First-principles data

| formula | case | functional | remark | (+/0) level relative to the valence band maximum [eV] | (+/0) level's depth below the conduction band minimum [eV] | (0/−) level relative to the valence band maximum [eV] | (0/−) level's depth below the conduction band minimum [eV] |
|---|---|---|---|---|---|---|---|
| amorphous HfAl2O5 | interstitial H, mean over sites | HSE06 hybrid DFT | this method failed its lab check; a learned potential made the glass; the carrier often lies away from the defect | 5.11 | 0.62 | 2.83 | 2.90 |